| Crystal | System | Functional | Remark | s-projected atomic spin population (PAW sphere) [electrons] | p-orbital spin population in the atom's PAW sphere [electrons] | n_d↑ − n_d↓ in the atom's PAW sphere [electrons] |
|---|---|---|---|---|---|---|
| amorphous InGaZnO4 of low density (5.53 g/cm³) | In atom (neighbours O at 2.06, 2.15, 2.20, 2.22, 2.23 and 2.23 Å; nearest metal Zn at 3.07 Å; 5.24 Å from the defect) at an O vacancy holding one H (charge 0; as H on metal; the missing O was bonded to 2 In and 1 Zn; nearest metals Zn at 1.9 Å, In at 2.2 Å, In at 2.2 Å, In at 3.2 Å and Zn at 3.2 Å) | r2SCAN meta-GGA | a learned potential made the glass; it may ionize in a larger cell; this form is never the stable one in HSE06 | 0.002 | 0.000 | 0.001 |